{"compound": "tetragonal Ag1 Sc4 Zr1", "space_group": "P4/mmm", "system": "(101)-oriented surface, thickness t = 9.3 Å", "method": "HSE", "electronic density of states near the Fermi level (within about 0.2 eV) [states/eV per atom]": 0.713}
{"compound": "Nb3Si2", "space_group": "P4/mbm", "system": "Rh substituting for Si, 1 in 12", "method": "r²SCAN", "lattice constant a [angstrom]": 6.747, "c lattice constant [angstrom]": 3.509, "average distance from the impurity site to the 9 nearest atoms [angstrom]": 2.671, "change in average atomic volume [%]": 0.550}
{"compound": "monoclinic Nb1 S10 Sn2 Ti2", "space_group": "C2/m", "system": "free-standing 2D crystal, layer number N = 1", "method": "rVV10", "cleavage energy [J m-2]": 0.39}
{"compound": "monoclinic Bi1 Se5 Y6", "space_group": "C2/m", "method": "HSE", "remark": "doubtful: it includes the strain energy of another functional's geometry", "formation energy [eV per atom]": -1.82}